Task: estimate the DFT-r2SCAN result for orthorhombic RbN2 (100) (Immm).
Answer: work function 1.99 eV

Task: estimate the DFT-r2SCAN result for monoclinic InAl2P3 (Cc).
Answer: density 3.29 g/cm³, energy above competing phases 3 meV/atom and cohesive energy 3.92 eV/atom

Q: What does diffusion Monte Carlo on cohesion (with LDA's fixed nodes, against r2SCAN) give for olivine-type Mg2SiSe4?
A: The correction by diffusion Monte Carlo to the cohesive energy is 0.02 eV per atom.

Q: What does DFT-r2SCAN give for orthorhombic Sr3SnS4 (Pmmm)?
A: The shear modulus is 32 GPa and the Young's modulus is 80 GPa.